Calculated properties

compound; system; method; remark; E(TS) − E(adsorbed reactants) [eV]; barrier height measured from the separated reactants [eV]; reverse barrier from the adsorbed products [eV]; overall Ea (max. rise from any state to a later state, incl. desorption) [eV]
(101)-oriented alpha-cristobalite SiO2 with a silanol number of 4.9 OH/nm2 (all single silanols); reaction O-H* + Si2H6 → O-SiH2(SiH3)* + H2 (first ligand exchange), A_cell = 1.63 nm²; HSE06-D3(BJ)//r2SCAN+rVV10 with a CCSD(T) cluster correction; r2SCAN+rVV10 missed its lab check on barriers; 1.85; 1.44; 2.55; 1.85